| Formula | Symmetry | Method | Isotropic shear modulus μ (Hill approximation) [GPa] | E_Hill [GPa] | c11 [GPa] | c12 [GPa] | c13 [GPa] | c33 [GPa] |
|---|---|---|---|---|---|---|---|---|
| trigonal ordered In0.5Ga0.5As | #156 | DFT (PBEsol) | 31.00 | 79.39 | 102.8 | 42.71 | 30.74 | 129.1 |
| rhombohedral CoIrGe2Si2 | #166 | SevenNet-l3i5 (machine-learned potential) | 18.95 | 54.47 | 159.2 | 126.5 | 132.8 | 227.9 |